Calculated properties

[PET-OMAD-S (machine-learned potential)] Al2BN2Sb (P3m1) (remark: doubtful: it includes the strain energy of another functional's geometry): ΔE_f = -0.50 eV per atom
[rev-vdW-DF2] rhombohedral As2SSe2 (R-3m, #166): ΔE_f = -0.17 eV per atom
[SOGGA] triclinic As5P3 (P1, #1), ordered P1 structure with 58% unlike-atom pairs (remark: doubtful: it includes the strain energy of another functional's geometry): ΔE_f = 0.09 eV per atom
[DFT (LDA)] LiIrS2 (P-3m1): ΔE_f = -0.91 eV per atom
[DFT-r2SCAN] tetragonal Cd2S3SeSn2 (I4/mmm, #139): ΔE_f = -0.51 eV per atom
[DFT-r2SCAN] orthorhombic Cd3HgS3Se (Imm2, #44): ΔE_f = -0.63 eV per atom
[DFT-PBEsol] tetragonal CoCuTi2 (I4/mmm, #139): ΔE_f = -0.14 eV per atom
[r2SCAN+rVV10] tetragonal Al4InRu5 (P4/mmm, #123) (remark: doubtful: it includes the strain energy of another functional's geometry): ΔE_f = -0.54 eV per atom
[r2SCAN+rVV10] trigonal Hg2P2Ra (P-3m1, #164) (remark: doubtful: it includes the strain energy of another functional's geometry): ΔE_f = -0.41 eV per atom
[optB88-vdW] RbCuF6 (R-3m): ΔE_f = -1.59 eV per atom
[optB88-vdW] rhombohedral MoS3SeTi (R3m, #160) (remark: doubtful: it includes the strain energy of another functional's geometry): ΔE_f = -1.11 eV per atom
[WC] Hg2SiGe2 (Cm) (remark: doubtful: it includes the strain energy of another functional's geometry): ΔE_f = 0.14 eV per atom